Simulation summary

additional cobalt atom in an amorphous Si-rich SiN:H matrix with 13 atomic percent hydrogen, charge q = 0, average of all cells by DD-PBE0 on r2SCAN geometries (remark: not checked against measurements; the glass is a bond-switching model; charge or spin leaves the guest in some cells; an electronic state is unsure; a lower path may be missing) => activation barrier for moving 10 Å from the ground-state site 2.42 eV
a single Pt adatom at a close-packed step of Al(100) by transition-state theory on RPBE with r2SCAN+rVV10's prefactor (remark: the same calculation in r2SCAN+rVV10 missed its lab check on barriers) => step-down hop rate per path at 25 °C 2.7e-15 s⁻¹, step-down hop rate per path at 100 °C 7.6e-10 s⁻¹, step-down hop rate per path at 250 °C 0.0012 s⁻¹, step-down hop rate per path at 400 °C 3.3 s⁻¹